First-principles data

Crystal; Symmetry; Case; Functional; Remark; Result
clean Rh(111); -; band of the C-O stretch of CO bonded to Ni and Rh (2 modes per cell) at the reacting site after the step Ni(CO)4 → Ni(CO)3* + CO*, 1.0 nm² supercell; PBEsol; "not checked against measurements; the product may have lower forms"; infrared intensity I⊥ (per cell, field perpendicular to the surface plane) 84 km/mol
gaseous LaFCl2; -; name: dichlorofluorolanthanum; binary-encounter-Bethe (BEB) theory on G0W0 levels//ωB97X-D3(BJ); not checked against measurements; "total cross section for ionization by electron impact at 12 eV 0.269 Å²; total cross section for ionization by electron impact at 15 eV 2.29 Å²; total cross section for ionization by electron impact at 20 eV 5.43 Å²; total cross section for ionization by electron impact at 30 eV 9.38 Å²; total cross section for ionization by electron impact at 50 eV 12.7 Å²; total cross section for ionization by electron impact at 70 eV 13.4 Å²"
diamond (C); -; As–C defect pair (As_C–C_i), charge +2, spin 1/2, about Cs symmetry, nucleus: As with 4 C at 1.78 to 1.82 Å, part of the defect, 2.35 Å from the atom with the most spin; r2SCAN on HSE06 geometries; "the isotropic part lacks core polarization; in a test radical the isotropic part was over 25% off the all-electron value"; "⁷⁵As isotropic hyperfine coupling constant a_iso -40.7 MHz; b(⁷⁵As) (anisotropic hf term, A∥ = a + 2b) -5.43 MHz"
amorphous In-Zn oxide (In:Zn = 1:5); -; "O atom (bonded to 4 Zn; 3.44 Å from the defect) at an O vacancy (charge +2; the missing O was bonded to 1 In and 3 Zn; nearest metals Zn at 2.0 Å, Zn at 2.2 Å, Zn at 2.5 Å, In at 2.6 Å and In at 3.3 Å)"; LAK on r2SCAN geometries; "such values missed their lab check; a learned potential made the glass"; C_Q(¹⁷O) -1.40 MHz
wurtzite ZnO; -; Li–Li defect pair (Li_Zn–Li_i), lowest-energy structure taken separately for each charge; r2SCAN; not checked against measurements; "defect relaxation volume for q = 0 2.2 Å³; biaxial strain coefficient of the formation energy, (001) plane, tensile strain positive, charge state q = 0 -23 meV/%; strain sensitivity of the defect formation energy under [100] uniaxial tensile stress, signed minimum over orientations (q = 0) -11 meV/%; dE_f/dε for uniaxial stress ∥ [100] (ε > 0 in tension, q = 0, max. over orientations) 5 meV/%"
beta-Ga2O3; C2/m; Li–Ti defect pair (Li_Ga–Ti_Ga), charge +2, spin 3/2, on the Ga site with 4 O at a mean 1.84 Å and the Ga site with 6 O at a mean 2.00 Å, about Cs symmetry, nucleus: Ti with 6 O at 1.88 to 2.13 Å, part of the defect, 3.65 Å from the atom with the most spin; HSE06; "transition-metal guests' couplings missed their lab check; the ground state is unsure"; "smallest-magnitude principal value of the ⁴⁷Ti hyperfine tensor -0.05 MHz; principal value of A(⁴⁷Ti) with the second-largest magnitude 0.07 MHz; principal value of A(⁴⁷Ti) with the largest magnitude 0.09 MHz; core-polarization contribution to the ⁴⁷Ti isotropic hyperfine coupling -0.02 MHz"
antiferrodistortive SrTiO3; -; Cr at the Ti position (Cr_Ti), charge -1, spin 3/2, about C1 symmetry, nucleus: Ti with 6 O at 1.91 to 2.02 Å, 3.88 Å from the atom with the most spin, mean of 3 alike; PBEsol on HSE06 geometries; "some of the distortion may be the host's own; its structure isn't quite that of the measured centre"; spin-up minus spin-down electron count in the atom's Voronoi cell 0.032 electrons
amorphous Ga-Zn-O with Ga:Zn = 1:1; -; "O atom (bonded to 1 Ga and 3 Zn; 3.87 Å from the defect) at an O vacancy holding one H (charge -1; as H on metal; the missing O was bonded to 2 Ga and 2 Zn; nearest metals Ga at 1.1 Å, Ga at 1.7 Å, Zn at 2.3 Å, Zn at 2.4 Å and Zn at 3.5 Å)"; LAK on r2SCAN geometries; "such values missed their lab check; a learned potential made the glass; metals trap two of the electrons"; C_Q(¹⁷O) -2.99 MHz
amorphous InGaZnO_x (In/Ga/Zn molar ratio 1/3/6); -; "Ga atom (bonded to 4 O; 2.78 Å from the defect) at an O vacancy (charge +2; the missing O was bonded to 1 Ga and 2 Zn; nearest metals Zn at 1.8 Å, Ga at 2.4 Å, Zn at 2.5 Å, Zn at 2.7 Å and Ga at 2.8 Å)"; r2SCAN; "such values missed their lab check; a learned potential made the glass; includes a lasting rearrangement of the glass"; "⁷¹Ga C_Q 11.8 MHz; electric-field-gradient (EFG) asymmetry η 0.24"
amorphous In-Ga-Zn oxide (In:Ga:Zn = 1:4:1); -; "Ga atom (bonded to 4 O; 3.25 Å from the defect) at interstitial H (charge +1; as a hydroxyl; nearest metals Ga at 2.4 Å, Zn at 2.5 Å, Ga at 3.1 Å, Ga at 3.2 Å and Ga at 3.3 Å)"; LAK on r2SCAN geometries; "such values missed their lab check; a learned potential made the glass; includes a lasting rearrangement of the glass; the sign means little, as η is near 1"; ⁷¹Ga C_Q -10.6 MHz
free-standing (01-11) film of 6 cation layers cut from hexagonal (P-3m1) La2O3; -; 2 Cl for each of 1 O removed from each face per 55 Å² cell, 2×1, Miller indices referred to a 3.9 × 3.9 × 6.1 Å cell; r2SCAN+rVV10; "not checked against measurements; the k-mesh can miss a band edge"; "ionization energy averaged over both surfaces 7.33 eV; mean of the top- and bottom-surface EAs 3.12 eV; theoretical electronic band gap (counting any surface states) 4.22 eV"
monoclinic ZrO2; P2_1/c; Al–La defect pair (Al_Zr–La_Zr), charge -2, atom: Al with 6 O at 1.84 to 2.11 Å, part of the defect; PBEsol ΔSCF on r2SCAN geometries; such values missed their lab check, which had only other elements; Al 2p core-level binding energy shift relative to substitutional Al on the Zr site in charge state -1 -0.39 eV
the gas-phase insertion Ta(CH3)3Cl2 + SiHCl → Ta(SiHClCH3)(CH3)2Cl2; -; -; ωB97X-D3(BJ); -; "bond length r(Ta–C) (reactant 1, reacting bond) 2.14 angstrom; Mayer bond order in reactant 1 of the Ta–C bond involved in the reaction 1.10; Hirshfeld charge of Ta in the first reactant 0.68 e"
BP; F-43m; pure shear stress on the (111) plane in the [11-2] direction; r2SCAN; -; "B-P bond length (most elongated bond of this type) under a shear strain of 0% 1.964 angstrom; B-P bond length (most elongated bond of this type) under a shear strain of 1.4% 1.968 angstrom; B-P bond length (most elongated bond of this type) under a shear strain of 3.5% 1.975 angstrom; B-P bond length (most elongated bond of this type) under a shear strain of 7% 1.987 angstrom; B-P bond length (most elongated bond of this type) under a shear strain of 10.5% 1.999 angstrom; B-P bond length (most elongated bond of this type) under a shear strain of 14% 2.011 angstrom"
the intermediate in the aqueous cleavage of the Si-N bond of Si(OH)3-NHSi(OH)3 (a cluster model of silicon nitride) by H2PO4⁻; -; "3 further explicit waters, etchant at 1 mol/L, associative path; at this point: adduct"; B3LYP-D4/C-PCM; -; Si–N(leaving group) distance 2.046 angstrom
NbB2; P6/mmm; H migration by the interstitial mechanism, at the highest saddle for diffusion in three dimensions, H next to 2 B; r2SCAN; the real crystal is probably full of vacancies, unlike this ideal one; "ħω of H (softer of two modes perpendicular to the path, fixed host) 207 meV; higher vibrational energy ħω of H perpendicular to the migration path (host atoms fixed) 222 meV"
α-GaN; -; B–Be defect pair (B_Ga–Be_Ga), charge 0, Cs symmetry, local vibrational mode: the 3rd highest of 11; r2SCAN; may lie within the host's longitudinal optical band; harmonic vibrational frequency shift on substituting ¹⁰B for the defect's ¹¹B 3.2 cm⁻¹
hydroxylated (0001) surface of α-Al2O3 at a bridging OH coverage of 15.3 nm⁻²; -; "band of the rock of CH2 bonded to C and Si (mixed with the rock of CH3 bonded to C; rock of CH2 bonded to two C; the higher in wavenumber of 2 such; one mode per cell) at the reacting site after the step O-H* + Si(nPr)Cl3 → O-Si(nPr)Cl2* + HCl, 1.4 nm² supercell"; PBEsol; "not checked against measurements; the product may have lower forms; rough, from few k-points"; IR band intensity per simulation cell (sum over both field directions parallel to the surface) 25 km/mol
acid dissociation [Au(NH2OH)(H2O)]⁺ ⇌ [Au(NH2OH)(OH)] + H⁺ in water; -; ligand, in any protonation state: hydroxylamine; LC-ωPBE-D3(BJ)/SMD//B3LYP-D4 with no outer waters and a literature proton hydration energy; "the same calculation in ωB97M-V/SMD missed its lab check; the method's mean absolute error on like measurements is 4.1 log units"; acid dissociation constant (pKa) at 25 °C 4.8
the intermediate in the aqueous cleavage of the Si-O bond of Si(CH3)2-O in the ring Si(CH3)2O(SiH2O)3 (a cluster model of a low-k organosilicate) by OH⁻; -; "3 further explicit waters, etchant at 1 mol/L, associative path; at this point: adduct"; B3LYP-D4/C-PCM; -; Si–O(leaving group) distance 1.936 angstrom
Zn atom inserted into amorphous ZrSiO4; -; total cell charge 0, mean over cells of the lowest-energy site; DD-PBE0 on r2SCAN geometries; "not checked against measurements; a learned potential made the glass"; solution energy relative to a free zinc atom 0.38 eV
sublimation 1/2 Ga2(C5H12N3)2(NMe2)4(s) → GaC9H24N5(g) (C5H12N3 has SMILES CN(C)C(=[N-])N(C)C); -; ordered P-1 representation of a disordered molecular crystal, 2-formula-unit primitive cell, hypothetically packed as in the analogous Al compound; rev-vdW-DF2; "this method missed its lab check on differences between like compounds; this functional's sublimation energies depend on the pseudopotentials"; "E_sub (no ZPE or thermal corrections) 180.2 kJ/mol; sublimation enthalpy at 298 K from the static energy with a −2RT correction 175.3 kJ/mol"
amorphous Ga-Zn oxide (Ga:Zn = 2:1); -; O atom (neighbours Ga at 1.84 Å (which has 4 O), Ga at 1.87 Å (4 O), Ga at 1.95 Å (5 O)), defect-free, quenched sample 4; LAK ΔSCF on r2SCAN geometries; "not checked against measurements; a learned potential made the glass"; O 1s XPS binding energy shift vs. the mean over O atoms in the defect-free film 0.23 eV
Sn_In near the a-HfO2/a-In3GaZn2O8 interface; -; interface 2, depth 4.0 Å into a-In3GaZn2O8, 5 oxygen neighbors; TASK; "one site in one model; shallow levels aren't counted"; thermodynamically stable charge state for all Fermi levels in the gap of amorphous In3GaZn2O8 1 e